* TiNiAl₅ in R3m, Hf-on-Ti substitution (Hf(Ti)), 1 in 4: HSE06 (remark: doubtful: it includes the strain energy of another functional's geometry) substitution energy 0.38 eV
* Ba₂IrO₄ in I4/mmm, C-on-O substitution (C(O)) (next to 1 Ir), 1 in 20: PBEsol substitution energy 5.84 eV